DFT results

amorphous InGaZnO4 of low density (5.24 g/cm³), O atom (bonded to 2 In and 2 Zn; 3.62 Å from the defect) at an O vacancy (charge +2; the missing O was bonded to 1 In, 1 Ga and 1 Zn; nearest metals In at 2.3 Å, Zn at 2.4 Å, Ga at 2.8 Å, In at 3.1 Å and Ga at 3.4 Å) | r2SCAN meta-GGA (remark: not checked against measurements; a learned potential made the glass; without the cell's charged background, about 0.2 eV higher per unit of positive charge; with the core hole its sign may differ) | ΔE_B(O 1s, initial state) with respect to the pristine-film O average: 0.89 eV | initial-state O 1s core-level shift (CLS) from the same atom's binding energy in the pristine structure: 0.40 eV